niobium tungsten telluride NbWTe4, 2D sheet by PET-OMAD-S (machine-learned potential) (remark: without LO-TO splitting) → maximum zone-center phonon frequency (no LO-TO splitting) 263 cm^-1